First-principles data

At the r2SCAN+rVV10 level, chalcopyrite zinc tin nitride shows a mean sound velocity (Debye average) of 3.53 km s⁻¹, a longitudinal sound velocity along the fastest direction of 6.65 km s⁻¹, a minimum acoustic velocity v_min over all propagation directions of 2.25 km s⁻¹, an acoustic impedance Z (polycrystal) of 40.0 MRayl and a minimum lattice thermal conductivity at 300 K (Cahill model) of 1.06 W/m·K.

According to r²SCAN, Sr2CaH6 (Pnma, No. 62) has a mean sound velocity (Debye average) of 3.40 km s⁻¹, a longitudinal sound velocity along the fastest direction of 5.38 km s⁻¹, a minimum acoustic velocity v_min over all propagation directions of 2.79 km s⁻¹, an acoustic impedance Z (polycrystal) of 15.3 MRayl and a minimum lattice thermal conductivity at 300 K (Cahill model) of 0.98 W/m·K.